BiAgCaSe₃ (P2₁/m)
functional: r²SCAN+rVV10
average partial charge on silver by Bader partitioning: 0.16 e
average partial charge on calcium by Bader partitioning: 1.52 e
average partial charge on bismuth by Bader partitioning: 1.18 e
average partial charge on selenium by Bader partitioning: -0.96 e

MgAu6Zn2 (P-3m1)
functional: DFT-r2SCAN
average partial charge on magnesium by Bader partitioning: 1.64 e
average partial charge on gold by Bader partitioning: -0.48 e
average partial charge on zinc by Bader partitioning: 0.63 e

TaAmEu₂O₆ (P2₁/c)
functional: DFT-r2SCAN
average partial charge on europium by Bader partitioning: 1.69 e
average partial charge on americium by Bader partitioning: 1.87 e
average partial charge on tantalum by Bader partitioning: 2.96 e
average partial charge on oxygen by Bader partitioning: -1.37 e

GaAg₂Sr₄ (R-3m)
functional: DFT-r2SCAN
average partial charge on strontium by Bader partitioning: 1.23 e
average partial charge on silver by Bader partitioning: -1.67 e
average partial charge on gallium by Bader partitioning: -1.59 e

Zr3Pd2 (P4/mbm)
functional: DFT-r2SCAN
average partial charge on zirconium by Bader partitioning: 1.19 e
average partial charge on palladium by Bader partitioning: -1.79 e

AlIr₂YCa (Imm2)
functional: DFT-r2SCAN
average partial charge on calcium by Bader partitioning: 1.34 e
average partial charge on yttrium by Bader partitioning: 1.68 e
average partial charge on iridium by Bader partitioning: -2.32 e
average partial charge on aluminum by Bader partitioning: 1.62 e

C8H10N2O2 (P21)
functional: r²SCAN+rVV10
average partial charge on carbon by Bader partitioning: 0.29 e
average partial charge on hydrogen by Bader partitioning: 0.18 e
average partial charge on oxygen by Bader partitioning: -1.22 e
average partial charge on nitrogen by Bader partitioning: -0.85 e

Ni2RuIr (Cm)
functional: DFT-r2SCAN
average partial charge on nickel by Bader partitioning: 0.13 e
average partial charge on ruthenium by Bader partitioning: 0.10 e
average partial charge on iridium by Bader partitioning: -0.36 e